According to ωB97X-D3(BJ), the transition state for gas-phase oxidative addition of N$_{2}$H$_{4}$ to CuI to give Cu(NH$_{2}$)$_{2}$I (on the S = 0 spin surface) (remark: spin-contaminated) has a modulus of the imaginary frequency ω‡ of 415 cm^-1, a Hirshfeld fragment charge (first reactant) of 0.00 e and a magnitude of the net spin population on the first reactant's atoms of 0.37. At the ωB97X-V level, the transition state of the gas-phase protolysis Ru(acac)2(CO)2 + HCl → Ru(acac)Cl(CO)2 + Hacac (singlet path; Hacac: acetylacetone (enol), acac: acetylacetonate) shows a modulus of the imaginary frequency ω‡ of 158 cm^-1 and a Hirshfeld fragment charge (first reactant) of 0.32 e. At the ωB97X-D3(BJ) level, the TS for the abstraction Ta(CH$_{3}$)$_{3}$Cl$_{2}$ + CF$_{3}$ → Ta(CH$_{2}$)(CH$_{3}$)$_{2}$Cl$_{2}$ + CHF$_{3}$ in the gas phase (on the S = 1/2 spin surface) shows a modulus of the imaginary frequency ω‡ of 1739 cm^-1, a Hirshfeld fragment charge (first reactant) of 0.02 e and a net spin population on the first reactant fragment of 0.48. At the ωB97X-D3(BJ) level, the InF$_{3}$ + CH$_{3}$SH → In(CH$_{3}$S)F$_{2}$ + HF TS (protolysis, gas phase) (on the S = 0 spin surface) shows a modulus of the imaginary frequency ω‡ of 837 cm^-1 and a Hirshfeld fragment charge (first reactant) of -0.19 e. According to ωB97X-D3(BJ), the transition state of the gas-phase ligand exchange Co(Me-amd)2 + BH3 → CoH(Me-amd) + BH2N(C(CH3)(NCH3))(CH3) (quartet path, step 2 of 2; Me-amd: N,N'-dimethylacetamidinate) has a modulus of the imaginary frequency ω‡ of 29 cm^-1, a Hirshfeld fragment charge (first reactant) of 0.22 e and a net spin population on the first reactant fragment of 2.93. According to ωB97X-D3(BJ), the BCl(NH$_{2}$)$_{2}$ + NH$_{3}$ → B(NH$_{2}$)$_{3}$ + HCl TS (protolysis, gas phase) (on the S = 0 spin surface) has a modulus of the imaginary frequency ω‡ of 235 cm^-1 and a Hirshfeld fragment charge (first reactant) of -0.38 e. According to B3LYP-D4/C-PCM, the third transition state in the aqueous cleavage of the Al-O bond of Al(OH)2(H2O)-OSi(OH)3 (a cluster model of a silicate of Al) by H3PO4 (3 further explicit waters, etchant at 1 mol/L, a path on which the metal first binds the new group; at this point: 2 H transfers) has a modulus of the imaginary frequency ω$_{i}$ of 770 cm^-1. At the B3LYP-D4/C-PCM level, the third transition state in the aqueous cleavage of the Si-N bond of Si(NH2)2F-NHSiH3 (a cluster model of silicon nitride) by HF2⁻ with NH4⁺ (3 further explicit waters, etchant at 1 mol/L, its parts already together, associative path; at this point: Si-O forms) shows a modulus of the imaginary frequency ω$_{i}$ of 82 cm^-1. At the ωB97X-D3(BJ) level, the activated complex of the gas-phase oxygen transfer Ru(CO)$_{3}$ + N$_{2}$O → RuO(CO)$_{3}$ + N$_{2}$ (on the S = 0 spin surface) (remark: spin-contaminated) shows a modulus of the imaginary frequency ω‡ of 616 cm^-1, a length of the additional Ru-N bond between the two reactants of 2.17 angstrom, a Mayer bond order of the additional Ru–N bond between the two reactants of 0.33, a Hirshfeld fragment charge (first reactant) of 0.34 e and a magnitude of the net spin population on the first reactant's atoms of 0.74. At the ωB97X-D3(BJ) level, the Hf(CH$_{3}$O)Cl$_{3}$ + CH$_{3}$OH → Hf(CH$_{3}$O)$_{2}$Cl$_{2}$ + HCl TS (protolysis, gas phase) (on the S = 0 spin surface) shows a modulus of the imaginary frequency ω‡ of 180 cm^-1 and a Hirshfeld fragment charge (first reactant) of 0.01 e. According to ωB97X-D3(BJ), the transition state of the gas-phase ligand exchange VCl4 + SiH3N(CH3)2 → V(N(CH3)2)Cl3 + SiH3Cl (doublet path) has a modulus of the imaginary frequency ω‡ of 213 cm^-1, a Hirshfeld fragment charge (first reactant) of -0.12 e and a net spin population on the first reactant fragment of 1.01. At the B3LYP-D4/C-PCM level, the first transition state of Hf-O bond breaking in the aqueous etching of HfO$_{2}$ by H$_{3}$PO$_{4}$ (modeled with the Hf(OH)$_{3}$-OHf(OH)$_{3}$ cluster) (3 further explicit waters, etchant at 1 mol/L, a path on which the metal first binds the new group; at this point: Hf-O forms) shows a modulus of the imaginary frequency ω$_{i}$ of 67 cm^-1.